Calculated properties

HSE gives SrNiSn$_{2}$ in P2$_{1}$/m a density of states within about 0.4 eV of the Fermi level of 0.386 states/eV per atom.